Computed values

At the detailed balance with unit sticking on RPBE//rev-vdW-DF2 level, NHNH adsorbed on the Rh (100) facet (remark: the same calculation in rev-vdW-DF2 missed its lab check on binding energies) shows a log10 of the desorption rate constant in s⁻¹ (200 °C) of -3.8, a log10 of the desorption rate constant in s⁻¹ (300 °C) of -0.1 and a log10 of the desorption rate constant in s⁻¹ (400 °C) of 2.5.

At the detailed balance with unit sticking on r2SCAN+rVV10//rev-vdW-DF2 level, CH$_3$OH(ads) on NiAl(100) with Al termination (remark: the same calculation in rev-vdW-DF2 missed its lab check on binding energies) shows a log10 of the desorption rate constant in s⁻¹ (200 °C) of 4.5, a log10 of the desorption rate constant in s⁻¹ (300 °C) of 6.5 and a log10 of the desorption rate constant in s⁻¹ (400 °C) of 7.9.

According to detailed balance with unit sticking on optB88-vdW//rev-vdW-DF2, Cu(acac)2 adsorbed on Al-terminated θ-CuAl2(001) (acac: acetylacetonate) (remark: the same calculation in rev-vdW-DF2 missed its lab check on binding energies; the surface itself rearranges) has a log10 of the desorption rate constant in s⁻¹ (200 °C) of -32.6, a log10 of the desorption rate constant in s⁻¹ (300 °C) of -23.4 and a log10 of the desorption rate constant in s⁻¹ (400 °C) of -17.0.

At the detailed balance with unit sticking on RPBE//rev-vdW-DF2 level, ZrCl$_4$/D0_23-ZrAl$_3$(110) (Al-terminated) (remark: the same calculation in rev-vdW-DF2 missed its lab check on binding energies) shows a log10 of the desorption rate constant in s⁻¹ (200 °C) of 6.5, a log10 of the desorption rate constant in s⁻¹ (300 °C) of 8.4 and a log10 of the desorption rate constant in s⁻¹ (400 °C) of 9.6.

According to detailed balance with unit sticking on rev-vdW-DF2, adsorbed RuF3 on Al/Ru-terminated RuAl(110) (remark: this method missed its lab check on binding energies) has a log10 of the desorption rate constant in s⁻¹ (200 °C) of -37.2, a log10 of the desorption rate constant in s⁻¹ (300 °C) of -27.4 and a log10 of the desorption rate constant in s⁻¹ (400 °C) of -20.5.

According to detailed balance with unit sticking on r2SCAN+rVV10//rev-vdW-DF2, adsorbed cyclic CH$_2$CH$_2$CH$_2$CH$_2$CHCH on the Ti$_5$Si$_3$(0001) surface exposing both Si and Ti (remark: the same calculation in rev-vdW-DF2 missed its lab check on binding energies; run without spin, with rev-vdW-DF2's change with spin added; the program warned about an electronic state) has a log10 of the desorption rate constant in s⁻¹ (200 °C) of -2.7, a log10 of the desorption rate constant in s⁻¹ (300 °C) of 0.9 and a log10 of the desorption rate constant in s⁻¹ (400 °C) of 3.5.